Calculated properties

[HSE06] polar orthorhombic (Pca21) Hf0.5Zr0.5O2 with Y on 6.25% of the cation sites and H on 3.12% of the anion sites, stress-free, one quasi-random Hf15Zr15Y2O62H2 cell, single domain, axis 1 the long one and 3 along the polarization as counted from fluorite (remark: not checked against measurements): piezoelectric constant e33 = -1.22 C/m², piezoelectric constant e31 = -1.69 C/m², piezoelectric constant e32 = -1.49 C/m², piezoelectric constant e15 = -0.26 C/m², piezoelectric constant e24 = 0.54 C/m²
[r2SCAN+rVV10] Pca2_1 Hf0.5Zr0.5O2:Mg with 3.12% Mg on the cation sublattice and 1.56% compensating plus 1.56% uncompensated V_O on the O sublattice, 0 GPa, Zr16Hf15MgO62 quasirandom supercell, single configuration, single domain, 1-axis on the long axis, 3-axis on the polarization vector as defined from cubic fluorite (remark: not checked against measurements): piezoelectric constant e33 = -1.23 C/m², piezoelectric constant e31 = -1.04 C/m², piezoelectric constant e32 = -1.35 C/m², piezoelectric constant e15 = -0.06 C/m², piezoelectric constant e24 = 0.86 C/m²
[r2SCAN+rVV10] polar orthorhombic (Pca21) HfO2 with Tb on 6.25% of the cation sites and compensating vacancies on 1.56% of the O sites, stress-free, one quasi-random Hf30Tb2O63 cell, single domain, axis 1 the long one and 3 along the polarization as counted from fluorite (remark: not checked against measurements): piezoelectric constant e33 = -1.40 C/m², piezoelectric constant e31 = -1.39 C/m², piezoelectric constant e32 = -1.44 C/m², piezoelectric constant e15 = -0.20 C/m², piezoelectric constant e24 = 0.60 C/m²
[PBEsol] polar orthorhombic (Pca21) ZrO2 with Sc on 12.5% of the cation sites and W on 6.25% of the cation sites, stress-free, one quasi-random Zr26Sc4W2O64 cell, single domain, axis 1 the long one and 3 along the polarization as counted from fluorite (remark: not checked against measurements): piezoelectric constant e33 = -1.78 C/m², piezoelectric constant e31 = -2.24 C/m², piezoelectric constant e32 = -2.03 C/m², piezoelectric constant e15 = -0.40 C/m², piezoelectric constant e24 = 0.69 C/m²